First-principles data

BeHgS2 (P-4m2); r2SCAN meta-GGA; ρ 5.810 g/cm^3; average nearest-neighbour interatomic distance 2.254 angstrom; mean interatomic distance between beryllium and its 4 nearest neighbouring atoms 2.157 angstrom; mean interatomic distance between mercury and its 4 nearest neighbouring atoms 2.544 angstrom
Hf3FeAl4 (P4/mmm); HSE06 hybrid DFT; atomic volume 16.8 Å³ per atom
Pb4CdS3Se2 (I4mm); DFT (PBEsol); atomic volume 25.7 Å³ per atom
ZnIn2SeS3 (Cm); r²SCAN+D3(BJ)-ATM (remark: doubtful: it includes the strain energy of another functional's geometry); E_form -0.84 eV atom⁻¹